With PBEsol, we obtain for palladium replacing molybdenum at the 71-degree mixed (1/2)⟨111⟩ dislocation in molybdenum [Im-3m, no. 229] (Burgers vector 1/2⟨111⟩, line along ⟨111⟩, glide plane (110), one defect per 8.1 Å of line) a nearest-neighbor distance of Pd in the bulk of 2.75 angstrom and a net charge on the palladium atom from Löwdin population analysis, in the bulk of 0.27 e.